DFT results

Q: What does r2SCAN+rVV10 give for the YB6(110)/hexagonal CdS(11-20) interface (remark: this method failed a lab check: work of separation)?
A: The work of separation is 1.05 J/m².

Task: estimate the r2SCAN+rVV10 with HSE06 band edges result for the cubic C(111)/InS(010) heterojunction, fit 2.
Answer: valence offset (film less substrate) -0.704 eV and conduction offset (film less substrate) 2.71 eV

Task: estimate the HSE06 + SOC result for the InGaAs (In fraction 0.125)/In0.375Al0.1875Ga0.4375As interface, (001) orientation, at the in-plane lattice constant of In0.125Al0.875As.
Answer: electron barrier from the first layer into the second 0.0529 eV, hole barrier from the first layer into the second 0.0320 eV, theoretical first layer's gap 1.02 eV and theoretical second layer's gap 1.11 eV

Task: estimate the r2SCAN+rVV10 result for the Ag2SiO3(001)/Li3Sb(100) interface.
Answer: work of separation 2.34 J/m², shortest distance across 1.80 Å and interface dipole 2.12 eV

Task: estimate the r2SCAN+rVV10 result for the ScSi(111)/bcc W(110) interface.
Answer: work of separation 4.33 J/m², shortest distance across 2.53 Å and contact potential -0.839 eV

Q: What does r2SCAN+rVV10 with HSE06 band edges give for Fm-3m YN(100) on Pm-3m BaSnO3(110)?
A: The valence offset (film less substrate) is 2.52 eV and the conduction offset (film less substrate) is 0.996 eV.

Q: What does r2SCAN+rVV10 give for Pd(111) on La2SiO5(−101) (X1 oxyorthosilicate structure) (remark: this method failed a lab check: a work of adhesion's change between two substrates)?
A: The work of separation is 1.17 J/m², the work of adhesion (at most twice the metal's surface energy) is 1.17 J/m² and the contact angle is 112 degrees.

Task: estimate the r2SCAN+rVV10 result for the Rh(110)/CaTiO3(100) interface.
Answer: shortest distance across 2.03 Å and interface dipole 0.355 eV